DFT results

monoclinic ScNa₃F₆, substitutional Cl impurity at the F site (Cl(F)) (site 1 of 3), 1 in every 24 substituted / DFT (r2SCAN) / substitution energy: 2.6 eV